Formula	Case	Theory	Remark	ΔE per surface charge pair added by H2O uptake, vs. the bare slab (negative if favorable) [eV]
unsupported 12-cation-layer (011) slab cleaved from ferroelectric o-Hf0.5Zr0.5O2 (Pca21)	[001] polar axis, Hf and Zr on alternating atomic planes, coverage per 37 Å² of 1 OH⁻ (positive face) and 1 H⁺ (negative face)	LDA on r²SCAN+rVV10 geometries	not checked against measurements; the bare film is only metastable	-4.174